## TlLaF4 (P4/mmm)
PBEsol results
volume: 18.0 Å³/atom

## ZnGaAlS₄ (I4̄, tetragonal)
PBEsol results
volume: 20.4 Å³/atom

## NaIrS₂ (R3̄m, rhombohedral)
r2SCAN+SOC results
volume: 17.8 Å³/atom

## Cd3Hg2Zn3S8 (P3m1), -2% biaxial strain in the (0001) plane
r2SCAN results
volume: 22.7 Å³/atom

## ordered Cs₀.₂₅Rb₀.₂₅K₀.₅CdAs (C2/m, monoclinic)
BEEF-vdW results
volume: 34.2 Å³/atom

## Ca2Li2SeTeF2 (P4mm)
SevenNet-0 (machine-learned potential) results
volume: 19.0 Å³/atom

## In₅NAs₄ (Imm2, orthorhombic)
PET-OMat-S (machine-learned potential) results
volume: 26.4 Å³/atom

## BaSrPdGa (R3m), at 4 GPa
r2SCAN results
volume: 31.2 Å³/atom